{"compound": "hexagonal gallium nitride", "system": "vacancy–Sn complex (V_N–Sn_Ga), charge +1, spin 1/2, about C1 symmetry, nucleus: Ga with 4 N at 1.93 to 1.95 Å, 3.13 Å from the atom with the most spin", "method": "HSE06 hybrid DFT", "remark": "the isotropic part lacks core polarization", "⁶⁹Ga A-tensor eigenvalue of least magnitude [MHz]": 48.1, "⁶⁹Ga principal hyperfine coupling constant (second largest in magnitude) [MHz]": 48.2, "largest-magnitude principal value of the ⁶⁹Ga hyperfine tensor [MHz]": 56.2}